Simulation summary

With r2SCAN, we obtain for YMnAu4 (P4/mmm, tetragonal) an electronic density of states near the Fermi level (within about 0.2 eV) of 0.307 states/eV per atom, a spin polarization near EF of -9.72 % and a maximum atom-resolved spin moment of 4.335 μB.
With r2SCAN, we obtain for substitutional S on the N site (S_N) in filled β-Mn-type Mo3Ni2N (sublattice concentration 1/4) an energy of substitution of 2.71 eV.
Calculations on substitutional Zn on the Pd site (Zn_Pd) in HfPd (Cmcm, orthorhombic) (sublattice concentration 1/12) with PBEsol yield an energy of substitution of 1.24 eV.
Calculations on the (010) surface of La2GaAl5 (Amm2) (9.9 Å film) with r2SCAN yield an electron work function of 3.45 eV.
Calculations on the (1 1 0) facet of Fe5Co3PtNi (P4mm, tetragonal) (film 7.7 angstroms in thickness) with HSEsol yield a calculated band gap of 0.00 eV.
With r2SCAN, we obtain for the (11-20) facet of NaRhSe2 (R-3m, rhombohedral) (film 9.4 angstroms in thickness) a VBM depth below vacuum of 4.41 eV.
Calculations on Sr2Ir3CuGa4 (P-4m2, tetragonal) with PBEsol yield an electronic density of states near the Fermi level (within about 0.4 eV) of 0.461 states/eV per atom.
Calculations on the (0 0 1) facet of VGa2Al8 (P-1, triclinic) (film 20.8 angstroms in thickness) with r2SCAN yield an electronic density of states near the Fermi level (within about 0.2 eV) of 0.492 states/eV per atom.
Calculations on substitutional Zr on the Y site (Zr_Y) in YInGeS4 (P21, monoclinic) (sublattice concentration 1/4) with HISS (remark: doubtful) yield a calculated widest DOS gap near the Fermi level EF of 1.357 eV.
With TM, we obtain for a neutral La-on-Ni antisite (next to 3 Ga, 1 La, 3 Ni and 3 Y) in LaYNi4Ga2 (P-6m2) (32-atom cell, from the pure elements) (remark: doubtful: it includes the strain energy of another functional's geometry) an E_form of 2.07 eV.
With PBEsol, we obtain for YAuSi (Pnma, orthorhombic) a calculated band gap of 0.00 eV.
With optB88-vdW, we obtain for the (1 0 0) facet of CaPdAuAg (I-4m2, tetragonal) (film 4.2 angstroms in thickness) an electronic density of states near the Fermi level (within about 0.2 eV) of 0.317 states/eV per atom.
With r2SCAN+SOC, we obtain for substitutional Si on the Al site (Si_Al) (site 3 of 4) in Ca3YAl8 (P3m1, trigonal) (sublattice concentration 1/24) an electronic density of states near the Fermi level (within about 0.4 eV) of 0.482 states/eV per atom.
Calculations on the (10-10) facet of Mg5Bi (P-62m, hexagonal) (film 9.6 angstroms in thickness) with PBEsol yield a surface energy per unit area of 0.75 J m-2.
With HSE12s, we obtain for the (1 1 0) facet of ordered In0.5Ga0.5Bi (C2/m, monoclinic) (film 12.8 angstroms in thickness) an electron work function of 4.09 eV.
Calculations on substitutional Ge on the Ir site (Ge_Ir) in Nb3Ir (Pm-3n, cubic) (sublattice concentration 1/8) with r2SCAN yield an electronic density of states near the Fermi level (within about 0.4 eV) of 0.704 states/eV per atom.
With LDA, we obtain for a neutral Se-site vacancy (V_Se) (next to 3 Bi) in a sheet of BiAsSe3 (45-atom supercell, referenced to the pure elements) (remark: doubtful: it includes the strain energy of another functional's geometry) an E_form of 0.99 eV.
With LDA, we obtain for a neutral Si-site vacancy (V_Si) in MgZnSiO4 (Pmc21, orthorhombic) (28-atom supercell, referenced to the pure elements) (remark: doubtful: it includes the strain energy of another functional's geometry) an E_form of 14.36 eV.
With HSE06, we obtain for a neutral Cd-on-Mg antisite in MgCdZn2Se4 (P3m1) (32-atom cell) a calculated widest DOS gap near the Fermi level EF of 2.031 eV and a calculated energy separation between the highest filled and lowest empty states of 2.031 eV.
With BEEF-vdW, we obtain for Mg2Ac4Ni2O11N (Pm) (far pair) a net spin magnetization integrated over the cell of 2 μB and a maximum atom-resolved spin moment of 0.524 μB.
With OFR2, we obtain for Mn2Co3NiAu2N (Fmm2, orthorhombic) a magnetic moment of 1.19 Bohr magnetons per atom.
Calculations on Cl substituting for Se (site 4 of 4) in MgZnSSe (Pm) (1 in 8) with r2SCAN yield a calculated widest DOS gap near the Fermi level EF of 1.364 eV and a calculated energy separation between the highest filled and lowest empty states of 0.000 eV.
With LDA, we obtain for the (0 1 0) facet of AuCoS2 (P2/c, monoclinic) (film 6.6 angstroms in thickness) an electron work function of 5.14 eV.
With HSE06, we obtain for the (10-10) facet of Zr3Rh2AuAl3 (P-62m, hexagonal) (film 6.3 angstroms in thickness) a calculated band gap of 0.00 eV.